orthorhombic MgScGaO4 in Imma, antisite Mg on the Sc sublattice (MgSc) / HSE06 (remark: further charges may be stable) / (1-/0) defect level above the top of the valence band 0.71 eV / (1-/0) defect level below the bottom of the conduction band 4.07 eV
orthorhombic NiRu3Al4(011) slab in Pmmm, RuAl-terminated, with RuAl and RuAl beneath and, on the other side, NiAl-terminated, with RuAl beneath / r²SCAN / average surface energy 2.69 J m-2 / average isotropic surface stress (positive = tensile) 1.3 N/m